Computed values

half-Heusler ZrNiSn (F$\bar{4}$3m, #216)
functional: r2SCAN
distance to the next valence band: 0.00 eV